First-principles data

Task: estimate the r²SCAN result for the neutral Zn vacancy (8-fold site) in Y3Pt2Zn9 in C2/m (supercell of 28 atoms).
Answer: avg. 1NN radial relaxation around the defect (+ outward, − inward) -0.028 angstrom and largest host-atom relaxation distance 0.226 angstrom

Q: What does r²SCAN give for a neutral Al-on-Rh antisite defect in Hf2TiRh2NiAl3 in Amm2 (supercell of 27 atoms)?
A: The avg. 1NN radial relaxation around the defect (+ outward, − inward) is 0.071 angstrom and the largest host-atom relaxation distance is 0.113 angstrom.

Q: What does GGA-PBEsol give for a neutral O vacancy (next to 2 Ta) in Sr2TaO4 in I4/mmm (35-atom cell)?
A: The avg. 1NN radial relaxation around the defect (+ outward, − inward) is -0.541 angstrom and the largest host-atom relaxation distance is 0.541 angstrom.

Q: What does HSE give for the neutral O vacancy (next to 3 In and 1 Zn) in MgZnIn4O8 in R3m (supercell of 28 atoms)?
A: The avg. 1NN radial relaxation around the defect (+ outward, − inward) is 0.003 angstrom and the largest host-atom relaxation distance is 0.185 angstrom.

Task: estimate the r²SCAN result for the neutral Sr vacancy in SrCo2Ga3 in Cmcm (supercell of 24 atoms).
Answer: avg. 1NN radial relaxation around the defect (+ outward, − inward) -0.056 angstrom and largest host-atom relaxation distance 0.404 angstrom

Q: What does r²SCAN give for the neutral Se vacancy (next to 1 Sc and 3 Zn) in ScInZnSe3 in P21/m (supercell of 24 atoms)?
A: The avg. 1NN radial relaxation around the defect (+ outward, − inward) is -0.183 angstrom and the largest host-atom relaxation distance is 0.377 angstrom.

Q: What does r²SCAN give for the neutral Ti vacancy (site 1 of 2) in ZrTi3Pd12 in P4/mmm (supercell of 32 atoms)?
A: The avg. 1NN radial relaxation around the defect (+ outward, − inward) is 0.000 angstrom and the largest host-atom relaxation distance is 0.190 angstrom.

Task: estimate the r²SCAN result for a neutral Mn-on-Fe antisite defect (next to 3 Co, 6 Fe and 3 Mn) in MnFe4Co in P3m1 (supercell of 54 atoms).
Answer: avg. 1NN radial relaxation around the defect (+ outward, − inward) 0.002 angstrom and largest host-atom relaxation distance 0.007 angstrom

Task: estimate the r²SCAN result for a neutral Co vacancy (14-fold site) in Ru2Co3Al5 in P4/mmm (40-atom cell).
Answer: avg. 1NN radial relaxation around the defect (+ outward, − inward) -0.008 angstrom and largest host-atom relaxation distance 0.030 angstrom

Q: What does r²SCAN give for a neutral Zr-on-Ir antisite defect in ZrNbMoIr in F-43m (supercell of 32 atoms)?
A: The avg. 1NN radial relaxation around the defect (+ outward, − inward) is 0.059 angstrom and the largest host-atom relaxation distance is 0.064 angstrom.

Task: estimate the r2SCAN+D3(BJ) result for a neutral Nb-on-W antisite defect (site 3 of 3) in NbW3S5Se3 in P3m1 (supercell of 36 atoms).
Answer: avg. 1NN radial relaxation around the defect (+ outward, − inward) 0.033 angstrom and largest host-atom relaxation distance 0.051 angstrom

Q: What does r²SCAN give for the neutral Sr vacancy in Sr2Pt3Sn in R-3m (supercell of 24 atoms)?
A: The avg. 1NN radial relaxation around the defect (+ outward, − inward) is -0.054 angstrom and the largest host-atom relaxation distance is 1.273 angstrom.

Task: estimate the r²SCAN result for the neutral Ni vacancy (site 2 of 3) in FePt3Ni2 in Cmmm (supercell of 36 atoms).
Answer: avg. 1NN radial relaxation around the defect (+ outward, − inward) -0.014 angstrom and largest host-atom relaxation distance 0.057 angstrom

Task: estimate the GGA-PBEsol result for a neutral Ga vacancy (site 1 of 3) in Y2MnPt3Ga4 in P-4m2 (30-atom cell).
Answer: avg. 1NN radial relaxation around the defect (+ outward, − inward) -0.070 angstrom and largest host-atom relaxation distance 0.117 angstrom

Q: What does r²SCAN give for a neutral C vacancy (next to 6 Zr) in Hf3Zr3C2N4 in P3m1 (36-atom cell)?
A: The avg. 1NN radial relaxation around the defect (+ outward, − inward) is 0.099 angstrom and the largest host-atom relaxation distance is 0.101 angstrom.

Task: estimate the GGA-PBEsol result for a neutral Nb-on-Co antisite defect (site 1 of 4) in Nb3Co8Al in P3m1 (supercell of 36 atoms).
Answer: avg. 1NN radial relaxation around the defect (+ outward, − inward) 0.067 angstrom and largest host-atom relaxation distance 0.086 angstrom

Task: estimate the r²SCAN result for the neutral Mo vacancy in MoRh2Cu in I4/mmm (supercell of 32 atoms).
Answer: avg. 1NN radial relaxation around the defect (+ outward, − inward) -0.016 angstrom and largest host-atom relaxation distance 0.044 angstrom

Task: estimate the r²SCAN result for the neutral Ga vacancy (next to 4 N) in InGa2N2As in Imm2 (supercell of 30 atoms).
Answer: avg. 1NN radial relaxation around the defect (+ outward, − inward) 0.291 angstrom and largest host-atom relaxation distance 1.265 angstrom

Task: estimate the r²SCAN result for the neutral As vacancy (site 2 of 5) in Ga8P3As5 in Cm (supercell of 32 atoms).
Answer: avg. 1NN radial relaxation around the defect (+ outward, − inward) -0.156 angstrom and largest host-atom relaxation distance 0.469 angstrom

Task: estimate the r²SCAN result for the neutral Ag vacancy in AgSn2InTe4 in P2/m (supercell of 32 atoms).
Answer: avg. 1NN radial relaxation around the defect (+ outward, − inward) 0.054 angstrom and largest host-atom relaxation distance 0.083 angstrom

Q: What does r²SCAN give for a neutral Li-on-Cd antisite defect in hexagonal lithium cadmium borate (supercell of 36 atoms)?
A: The avg. 1NN radial relaxation around the defect (+ outward, − inward) is -0.044 angstrom and the largest host-atom relaxation distance is 0.118 angstrom.

Task: estimate the r²SCAN result for the neutral Cu vacancy in MgYNiCu in F-43m (supercell of 32 atoms).
Answer: avg. 1NN radial relaxation around the defect (+ outward, − inward) -0.022 angstrom and largest host-atom relaxation distance 0.153 angstrom

Task: estimate the r²SCAN result for a neutral Li vacancy (site 1 of 2) in Cs2Li3GaO4 in Ibam (40-atom cell).
Answer: avg. 1NN radial relaxation around the defect (+ outward, − inward) 0.173 angstrom and largest host-atom relaxation distance 0.210 angstrom

Task: estimate the r2SCAN+rVV10 result for the neutral Se vacancy (site 4 of 7) in W3MoSSe7 in Pm (supercell of 24 atoms).
Answer: avg. 1NN radial relaxation around the defect (+ outward, − inward) -0.059 angstrom and largest host-atom relaxation distance 0.067 angstrom

Task: estimate the HSE result for a neutral Pb vacancy (next to 3 S and 3 Se) in MgPb2S2Se in P3m1 (24-atom cell).
Answer: avg. 1NN radial relaxation around the defect (+ outward, − inward) 0.177 angstrom and largest host-atom relaxation distance 0.274 angstrom

Q: What does r²SCAN give for a neutral Ti-on-Zr antisite in ZrTi3N2 in Amm2 (24-atom cell)?
A: The avg. 1NN radial relaxation around the defect (+ outward, − inward) is -0.079 angstrom and the largest host-atom relaxation distance is 0.099 angstrom.

Q: What does r²SCAN give for the neutral C vacancy (site 5 of 7) in TiHf5NbC7 in Cm (supercell of 42 atoms)?
A: The avg. 1NN radial relaxation around the defect (+ outward, − inward) is 0.092 angstrom and the largest host-atom relaxation distance is 0.098 angstrom.

Task: estimate the r²SCAN result for a neutral Cu-on-Au antisite defect (site 1 of 2) in Ba2Au3Cu in Fmmm (supercell of 36 atoms).
Answer: avg. 1NN radial relaxation around the defect (+ outward, − inward) -0.164 angstrom and largest host-atom relaxation distance 0.171 angstrom

Q: What does r²SCAN give for the neutral Si vacancy (site 2 of 2) in SrLaRu2Si2 in P4mm (supercell of 24 atoms)?
A: The avg. 1NN radial relaxation around the defect (+ outward, − inward) is 0.062 angstrom and the largest host-atom relaxation distance is 0.105 angstrom.

Task: estimate the r²SCAN result for the neutral C vacancy (site 2 of 2) in Zr8Ge2C3N3 in P-3m1 (supercell of 48 atoms).
Answer: avg. 1NN radial relaxation around the defect (+ outward, − inward) 0.081 angstrom and largest host-atom relaxation distance 0.112 angstrom

Q: What does r²SCAN give for the neutral Pd vacancy (site 1 of 5) in ZrPd14In in P4/mmm (supercell of 32 atoms)?
A: The avg. 1NN radial relaxation around the defect (+ outward, − inward) is -0.030 angstrom and the largest host-atom relaxation distance is 0.037 angstrom.

Q: What does r²SCAN give for a neutral Zn vacancy in CaZnIn in P31m (27-atom cell)?
A: The avg. 1NN radial relaxation around the defect (+ outward, − inward) is 0.242 angstrom and the largest host-atom relaxation distance is 0.746 angstrom.